## Fe8MnZr3 (R3m)
r2SCAN results
plasma frequency: 2.69 eV
rms Fermi velocity: 3.10 ×10⁵ m/s
resistivity times mean free path: 23.3 ×10⁻¹⁶ Ω m²
lowest plasma frequency: 2.59 eV
highest plasma frequency: 2.73 eV
resistivity times mean free path along best axis: 22.6 ×10⁻¹⁶ Ω m²

## CoUP2 (P4/nmm)
r2SCAN results
plasma frequency: 3.26 eV
rms Fermi velocity: 3.31 ×10⁵ m/s
resistivity times mean free path: 23.0 ×10⁻¹⁶ Ω m²
lowest plasma frequency: 1.29 eV
highest plasma frequency: 3.89 eV
resistivity times mean free path along best axis: 17.8 ×10⁻¹⁶ Ω m²